With RPBE, we obtain for Zn substituting for Ti at the (131) twin boundary in C54 TiSi2 (one solute atom per 0.73 nm², with a the shortest axis and c the longest) (remark: not checked against measurements) a segregation energy from a substitutional site in bulk TiSi2 (negative if bound) (most stable site) of -0.63 eV.